DFT results

Within PBEsol, GaNi2Sc4Ge4 (C2/m) is found to have a density of states within about 0.4 eV of the Fermi level of 0.473 states/eV per atom, a shear modulus (Hill average) of 65.28 GPa, a Young's modulus (Hill average) of 164.2 GPa, a Poisson's ratio (Hill average) of 0.258, a longitudinal speed of sound in a polycrystal of 5.739 km/s and a transverse speed of sound in a polycrystal of 3.279 km/s.

Within PBEsol, La4Si2Sb (I-42d) is found to have a density of states within about 0.4 eV of the Fermi level of 0.702 states/eV per atom.

Within r2SCAN+SOC, a substitutional Sn impurity at the Sb site in CuMgSb (Cmc2_1) (1 out of 8) is found to have a density of states within about 0.4 eV of the Fermi level of 0.123 states/eV per atom.

C15 NbCr2 (Fd-3m) was studied in LDA, where its density of states within about 0.4 eV of the Fermi level equals 1.124 states/eV per atom.